Task: estimate the rev-vdW-DF2 result for solid Yb(bipy)(S2CNEt2)3 (molecular solid, P21/c, 4 f.u. per primitive cell).
Answer: average ytterbium–sulfur bond length 2.788 Å, average ytterbium–nitrogen bond length 2.488 Å, min. intermol. S-H dist. 2.66 Å, min. intermol. C-H dist. 2.64 Å and min. intermol. S-C dist. 3.42 Å